Computed values

| compound | space group | system | theory | result |
|---|---|---|---|---|
| Mg3Zn2O5 | C2/m | (100) surface, 4.4 Å film | DFT-PBE | surface energy 2.3 J m-2 |
| HfTi4N5 | R-3m | - | PET-MAD-S 1.6 (machine-learned potential) | E$_f$ -2.0 eV atom⁻¹ |